Simulation summary

formula & space group & system & method & remark & result \\
\hline
WTa4C2N3 & P3m1 & neutral C_i, 40 atoms/cell & HSE & doubtful: the average over energy may be far from the value at the Fermi level itself, and can even change the other way & density of electronic states g(E) within roughly 0.4 eV on either side of the Fermi level 0.201 states/eV per atom \\
Zr8Ge2C3N3 & P-3m1 & - & r2SCAN+SOC & - & density of electronic states g(E) within roughly 0.4 eV on either side of the Fermi level 0.293 states/eV per atom \\
RuSn2 & I4/mcm & Ti substituting for Sn, 1 in 16 & HSE & - & density of electronic states g(E) within roughly 0.4 eV on either side of the Fermi level 0.432 states/eV per atom \\
CaAgCu4 & F-43m & neutral Cu vacancy, 24-atom cell & HSE03 & - & density of electronic states g(E) within roughly 0.4 eV on either side of the Fermi level 0.312 states/eV per atom \\
Ga3NiLa & I4mm & Sn_Ga (6-fold site), 1/15 substitution & GGA-PBEsol & - & density of electronic states g(E) within roughly 0.4 eV on either side of the Fermi level 0.464 states/eV per atom \\
MgRhSi2 & Cmcm & neutral Si vacancy, 32-atom cell & TM & - & density of electronic states g(E) within roughly 0.4 eV on either side of the Fermi level 0.295 states/eV per atom \\
Ag6BaP2 & P4/mmm & La_Ba, 1/4 substitution & BLYP & - & density of electronic states g(E) within roughly 0.4 eV on either side of the Fermi level 0.318 states/eV per atom \\
ZrPd14Au & P4/mmm & - & r2SCAN+SOC & - & density of electronic states g(E) within roughly 0.4 eV on either side of the Fermi level 1.136 states/eV per atom \\
Ag2AsS3 & Cm & Se_S (next to 2 Ag and 2 As), 1/15 substitution & mBEEF & - & density of electronic states g(E) within roughly 0.4 eV on either side of the Fermi level 0.342 states/eV per atom \\
Y8CSe3S4 & R-3m & Lu substituting for Y (next to 3 S and 3 Se), 1 in 16 & HSE & - & density of electronic states g(E) within roughly 0.4 eV on either side of the Fermi level 0.292 states/eV per atom \\
Zr2Hf4SeS & Amm2 & - & LDA & - & density of electronic states g(E) within roughly 0.4 eV on either side of the Fermi level 0.642 states/eV per atom \\
CrFePd5Pt & Amm2 & - & GGA-PBEsol & - & density of electronic states g(E) within roughly 0.4 eV on either side of the Fermi level 1.174 states/eV per atom; spin polarisation in the vicinity of the Fermi level 18.92 %; max. atomic spin moment ms 3.272 μB; mixing energy relative to CrFePt6 and CrFePd6 in the P4/mmm structure -7.075 meV per atom \\
V2Zr2HfN5 & R-3m & - & r²SCAN & not the ground state; doubtful & density of electronic states g(E) within roughly 0.4 eV on either side of the Fermi level 0.567 states/eV per atom \\
Al3Ga4CuLa2 & P-4m2 & neutral V_Al (5-fold site), 30 atoms/cell & r²SCAN & doubtful: the average over energy may be far from the value at the Fermi level itself, and can even change the other way & density of electronic states g(E) within roughly 0.4 eV on either side of the Fermi level 0.287 states/eV per atom \\
Pt2In3 & P-3m1 & Ag substituting for Pt, 16.7% Ag & OFR2 & - & density of electronic states g(E) within roughly 0.4 eV on either side of the Fermi level 0.264 states/eV per atom \\
YHf2Zr3N6 & P-1 & neutral Zr vacancy (site 2 of 2), 36-atom cell & GGA-PBEsol & - & density of electronic states g(E) within roughly 0.4 eV on either side of the Fermi level 0.252 states/eV per atom \\
U3As4 & I-43d & Pb substituting for As, 1 in 16 & GGA-PBEsol & - & density of electronic states g(E) within roughly 0.4 eV on either side of the Fermi level 2.146 states/eV per atom; spin polarisation in the vicinity of the Fermi level 71.63 %; net spin magnetic moment per cell 23.06 μB; max. atomic spin moment ms 1.731 μB \\
Ta2TiB4 & Immm & Nb_Ta, 1/10 substitution & SOGGA & - & density of electronic states g(E) within roughly 0.4 eV on either side of the Fermi level 0.194 states/eV per atom \\
GaRhZr & P-62m & Sc_Zr, 16.7% Sc-doped & optB86b-vdW & doubtful: the cell's symmetry or starting geometry may have kept it from a lower structure & density of electronic states g(E) within roughly 0.4 eV on either side of the Fermi level 0.633 states/eV per atom \\
Ni2HfSi2 & I4/mmm & - & HSE03 & - & density of electronic states g(E) within roughly 0.4 eV on either side of the Fermi level 0.391 states/eV per atom \\
CoZrSi & Pnma & - & r²SCAN & - & density of electronic states g(E) within roughly 0.4 eV on either side of the Fermi level 0.655 states/eV per atom \\
Cu3SbSe4 & P-43m & Sn_Sb, 1/4 substitution & TASK & - & density of electronic states g(E) within roughly 0.4 eV on either side of the Fermi level 0.409 states/eV per atom \\
gamma-AlTi & P4/mmm & - & OFR2 & - & density of electronic states g(E) within roughly 0.4 eV on either side of the Fermi level 0.855 states/eV per atom \\
Ag5Pt3 & P4/mmm & Cd_Ag (site 2 of 3), 1/20 substitution & GGA-PBEsol & doubtful & density of electronic states g(E) within roughly 0.4 eV on either side of the Fermi level 0.717 states/eV per atom \\
IrBa2O4 & I4/mmm & Rb_Ba, 1/10 substitution & vdW-DF2 & - & density of electronic states g(E) within roughly 0.4 eV on either side of the Fermi level 0.517 states/eV per atom \\
Sn3CuAg11Sb & Pmm2 & Cd_Ag (site 6 of 6), 1/22 substitution & optB88-vdW & - & density of electronic states g(E) within roughly 0.4 eV on either side of the Fermi level 0.260 states/eV per atom \\
rhombohedral Ni3C & - & Cl_C, 12.5% Cl-doped & r2SCAN+rVV10 & - & density of electronic states g(E) within roughly 0.4 eV on either side of the Fermi level 0.586 states/eV per atom \\
hexagonal Co3N & - & - & mBEEF & - & density of electronic states g(E) within roughly 0.4 eV on either side of the Fermi level 0.879 states/eV per atom; spin polarisation in the vicinity of the Fermi level -54.06 %; max. atomic spin moment ms 1.206 μB \\
AlPd2La5 & Fmmm & Zn_Al, 1/4 substitution & HSE12s & - & density of electronic states g(E) within roughly 0.4 eV on either side of the Fermi level 0.965 states/eV per atom \\
BiSn2Pd9 & P4/mmm & Zn_Sn, 1/4 substitution & r2SCAN+SOC & doubtful: the average over energy may be far from the value at the Fermi level itself, and can even change the other way & density of electronic states g(E) within roughly 0.4 eV on either side of the Fermi level 0.430 states/eV per atom \\
In3CuRh2La3 & P31m & neutral La_In, 27 atoms/cell & r²SCAN & - & density of electronic states g(E) within roughly 0.4 eV on either side of the Fermi level 0.603 states/eV per atom \\
SnYMg2N & P4/mmm & - & r2SCAN+SOC & - & density of electronic states g(E) within roughly 0.4 eV on either side of the Fermi level 0.064 states/eV per atom \\